Calculated properties

BEEF-vdW on rev-vdW-DF2 geometries predicts that an ordered monolayer of the amine C6H7N (R-NH2 → RNH2*, R = phenyl) on bare CoSi2(111), ending in a Si-Co-Si trilayer (packing density 4.1 molecules/nm², 2 per supercell) (remark: not checked against measurements; not every molecule is bonded to the surface) has a reaction energy per molecule relative to the uncoated surface and gas-phase molecules (negative = favorable) of -0.59 eV.

rev-vdW-DF2 gives the splitting of adsorbed N$_2$ into 2 adsorbed nitrogen atoms on the molybdenum (321) surface carrying 12.6 NH species per square nanometer (slab area 1.11 × 10⁻¹⁴ cm² per cell) (remark: this method missed its lab check on clean surfaces' barriers; the barrier may be too high, as the path starts above the reactants' lowest state; the layer rearranges into a higher form than its reference, and a lower one may exist) an energy barrier for the surface reaction from the adsorbed initial state of 0.89 eV, an E$_{TS}$ − E(separately adsorbed products) of 2.81 eV and a coverage-induced shift of the transition-state energy from its clean-surface value, both relative to the gas phase of 1.89 eV.

HSE06 hybrid DFT predicts that a Si vacancy near the interface of SiO2 on relaxed Si0.25Ge0.75(001) (2.4 Å into the Si0.25Ge0.75 from interface 1, at a site bonded to 2 Ge + 2 Si) (remark: one site in one model) has a total spin moment in charge state 0 of 0.00 μB and a shortest Si-Ge internuclear distance across the vacancy with the defect in charge state 0 of 2.72 Å.

r²SCAN+rVV10 on rev-vdW-DF2 geometries gives an ordered monolayer of the phosphonic acid C11H26NO3P (R-PO(OH)2 → RPO3H* + H*, R = 11-aminoundecyl, H* on a surface anion) on clean rutile SnO$_2$ (110) surface (remark: not checked against measurements; sensitive to the slab's thickness; a small difference, which magnifies errors; at one density or more, not every molecule is bonded to the surface; at one density or more, a proton has passed between the heads, so the equation gives their average form) a differential reaction energy per molecule from 3.11 to 4.66 molecules/nm² (negative = favorable) of -2.2 eV.

DD-PBE0 gives hydrogen interstitial (H_i) in a-In-Si-Zn-O with In:Si:Zn = 3:1:2 (sample #5 (145 atoms), Fermi level at the CBM, relative to ½H$_2$) (remark: a learned potential made the glass; not checked against measurements; includes a lasting rearrangement of the glass) a minimum formation energy across sites in the -1 charge state (O–H configuration with two electrons trapped nearby) of -0.83 eV.

r2SCAN meta-GGA predicts that an O atom (bonded to 3 In; 3.79 Å from the defect) at interstitial H (charge -1; as H on metal; nearest metals In at 1.8 Å, In at 2.0 Å, In at 2.9 Å, In at 3.1 Å and In at 3.1 Å) in amorphous form of In$_2$O$_3$ (remark: such values missed their lab check; a learned potential made the glass; usually not the lowest form at this charge; includes a lasting rearrangement of the glass) has a nuclear quadrupole coupling constant C_Q of ¹⁷O of -3.39 MHz and an asymmetry η$_Q$ of the quadrupole coupling tensor of 0.81.

TASK gives an O vacancy with added 2 H near the interface of amorphous SiO2 on β-Ga2O3(-201) (1.0 Å into the β-Ga2O3 from interface 1) (remark: one site in one model; a metastable level in HSE06; the same calculation in HSE06 missed its lab check) a (+1/0) charge transition level above the VBM of β-Ga$_2$O$_3$ of 2.70 eV.

r²SCAN+rVV10 gives a surface F atom (bonded to Al; 0.1 Å below the adsorbate-free surface's top heavy atom; one of 4 alike) beside intact adsorbed BCl3 on AlN(0001) with 0.75 F per top-layer Al atom (θ = 1.00 nm⁻²) (remark: the slab has an unscreened polarization field; a bond of the surface opens) a bond length d(F-Al) of 1.65 Å.

r2SCAN meta-GGA predicts that a •N≡Al2Ga dangling bond with an added F, near the interface of SiO$_2$ on polar-face Al$_{0.25}$Ga$_{0.75}$N (depth 1.0 Å in the Al$_{0.25}$Ga$_{0.75}$N, N-polar (000$\bar{1}$) face against SiO$_2$, interface 2) (remark: one site in one model; the site was built around H, so may be tight; a lower structure may be missing; the passivant doesn't stay bonded at the defect; the defect moves or rebonds away from this site; not checked against measurements) has an energy gain on capture of a free F atom (positive if bound) without change of the charge state -1 of 2.13 eV, a fluorine binding energy referenced to the isolated atom (Fermi energy at the center of the Al$_{0.25}$Ga$_{0.75}$N bandgap, positive if favorable) of 2.13 eV and an E$_{bind}$(F) (isolated-atom reference, exothermic positive, E$_F$ = E$_{CBM}$ of Al$_{0.25}$Ga$_{0.75}$N) of 3.26 eV.

r2SCAN meta-GGA gives platinum diffusing by the vacancy mechanism in zirconium carbide (#225) (occupying the C lattice site, associated with a missing C atom) (remark: not checked against measurements; activation energies built on it missed their lab check) a barrier to long-range 3D migration of 3.49 eV and a highest saddle-point energy for solute jumps, relative to the most stable solute–vacancy pair of 1.83 eV.

r2SCAN meta-GGA predicts that an O atom (of a hydroxyl; neighbours Zn at 1.97 Å (which has 4 O), Zn at 2.13 Å (5 O), In at 2.41 Å (6 O); H at 0.972 Å; 0.97 Å from the defect) at interstitial H (charge -1; as a hydroxyl; nearest metals Zn at 2.5 Å, Zn at 2.5 Å, In at 2.7 Å, In at 2.9 Å and Zn at 3.0 Å) in a-InZnO (In:Zn = 1:2) (remark: not checked against measurements; a learned potential made the glass; it may ionize in a larger cell; metals trap two of the electrons, and in HSE06 such forms are almost never as stable as charge +1; includes a lasting rearrangement of the glass; without the cell's charged background, about 0.2 eV higher per unit of positive charge; with the core hole its sign may differ) has an initial-state O 1s core-level binding energy shift relative to the O average in the defect-free film of 1.22 eV and an initial-state O 1s core-level shift (CLS) from the same atom's binding energy in the pristine structure of 1.75 eV.

DD-PBE0 on HSE06 geometries predicts that a zinc–carbon defect pair (Zn$_{Al}$–C$_{Al}$) in α-alumina (charge +3, spin 3/2, about C3 symmetry, nucleus: Al with 6 O at 1.81 to 1.98 Å, 1.94 Å from the atom with the most spin, mean of 3 alike) (remark: a state with opposed spins is lower; the ground state is unsure; the isotropic part lacks core polarization) has an isotropic hyperfine parameter a for ²⁷Al of -6.36 MHz and a ²⁷Al dipolar hyperfine coupling b (A$_∥$ = a$_{iso}$ + 2b) of 0.52 MHz.